Computed values

At the DFT-r2SCAN level, orthorhombic Hf₂OF₅ (Immm, No. 71) shows a lattice constant a of 5.344 Å, a lattice constant b of 6.271 Å, a lattice constant c of 8.079 Å, a density of 5.740 g/cm³ and a mean distance to the nearest neighbour of 2.015 Å.